{"formula": "Au3Pb4Th3", "sg": "I-43d, cubic", "case": "neutral vacant Au site (VAu), Au-rich", "xc": "r²SCAN", "unrelaxed E_form [eV]": 1.78}
{"formula": "AlHf2Pd2Sb", "sg": "I-42d, tetragonal", "case": "Se at the Sb position (SeSb), in the growth that favours it most", "xc": "r²SCAN with HSE06 band edges", "formation energy at the VBM for charge state +1 [eV]": 1.43, "formation energy at the VBM for charge state 0 [eV]": 2.10}
{"formula": "luzonite AlAs4Ga3(100) slab", "case": "terminated by a half-occupied layer of Ga, with 2 As beneath, from the bulk band edges", "xc": "HSE06", "E_vac − E_VBM [eV]": 5.12}
{"formula": "CaMgSe2", "sg": "R-3m", "case": "self-trapped hole", "xc": "r²SCAN", "remark": "no self-trapped carrier was found", "E_trap [eV]": 0.00}
{"formula": "zinc-blende GaAs", "sg": "F-43m", "case": "Cu on Ga's site next to Mg on Ga's site", "xc": "HSE06", "binding energy Eb (energy cost of separating the pair) for (Cu_{Ga}–Mg_{Ga})[-1] formed from Cu_{Ga}[0] + Mg_{Ga}[-1] [eV]": 0.02, "binding energy Eb (energy cost of separating the pair) for (Cu_{Ga}–Mg_{Ga})[-2] formed from Cu_{Ga}[-1] + Mg_{Ga}[-1] [eV]": -0.14, "binding energy Eb (energy cost of separating the pair) for (Cu_{Ga}–Mg_{Ga})[-3] formed from Cu_{Ga}[-2] + Mg_{Ga}[-1] [eV]": -0.59}
{"formula": "Ca2O4Sn", "sg": "Imma, orthorhombic", "case": "Al at the Sn position (AlSn)", "xc": "r²SCAN with HSE06 band edges", "remark": "further charges may be stable", "ε(-1/0) − Ev [eV]": 1.49, "Ec − ε(-1/0) [eV]": 2.25}
{"formula": "rutile O2Sn", "sg": "P4_2/mnm, tetragonal", "case": "F at the O position next to Zn at the Sn position (FO–ZnSn)", "xc": "HSE06", "ε(0/+1) − Ev [eV]": 0.50, "Ec − ε(0/+1) [eV]": 2.34, "ε(-1/0) − Ev [eV]": 0.97, "Ec − ε(-1/0) [eV]": 1.87}
{"formula": "Na2B2O4(OH)4·6H2O", "sg": "P-1", "xc": "r²SCAN+rVV10", "energy cost of exfoliation per unit area (ΔE_exf) [meV/Å^2]": 39.2, "exfoliation energy [meV atom⁻¹]": 60, "monolayer ionization potential [eV]": 5.72, "1L electron affinity [eV]": 0.92, "monolayer thickness t (top to bottom atomic plane) [Å]": 4.56}
{"formula": "CaGeMg3N4", "sg": "Cm, monoclinic", "case": "Co at the Mg position (CoMg), site 2a at 0.34 0 0.54, in equilibrium with the phases into which the crystal would decompose", "xc": "r²SCAN with HSE06 band edges", "remark": "further charges may be stable", "formation energy at the VBM for charge state +1 [eV]": -0.09, "formation energy at the VBM for charge state 0 [eV]": 1.11}
{"formula": "O3PbTi", "sg": "C2/m, monoclinic", "xc": "r²SCAN+rVV10", "nearest-neighbour Ti–O distance [Å]": 1.83, "nearest-neighbour Pb–O distance [Å]": 2.25}
{"formula": "Ca2FN", "sg": "Fd-3m, cubic", "case": "Mn at the Ca position (MnCa)", "xc": "HSE06", "ε(0/+2) − Ev [eV]": 1.13, "Ec − ε(0/+2) [eV]": 1.86, "ε(-1/0) − Ev [eV]": 1.87, "Ec − ε(-1/0) [eV]": 1.13, "ε(-2/-1) − Ev [eV]": 2.38, "Ec − ε(-2/-1) [eV]": 0.61}
{"formula": "baddeleyite-type HfO2", "case": "vacant Hf site next to H at an interstitial site (Va_{Hf}–H_{i})", "xc": "r²SCAN", "ε(-3/-1) − Ev [eV]": 0.96}